compound  symmetry  system  functional  remark  result
Pd2Al3  P-3m1  antisite disorder, long-range order parameter 0.00, where 1 is ordered and 0 random  PBEsol  the lattice partly rebuilt itself on relaxing; a cell changed shape, which a film might not allow; not fully relaxed  typical Pd–Pd nearest-neighbor distance 2.78 angstrom; typical shortest Pd–Al distance for each Pd atom 2.48 angstrom; typical Al–Al nearest-neighbor distance 2.69 angstrom
Pd1 Si1  Pnma  Si randomly substituted for Pd, 6.2 defects per 100 lattice sites, i.e. 12% of the Pd sublattice  PBEsol  a cell changed shape, which a film might not allow  typical Pd–Pd nearest-neighbor distance 2.81 angstrom; typical shortest Pd–Si distance for each Pd atom 2.43 angstrom; typical Si–Si nearest-neighbor distance 2.56 angstrom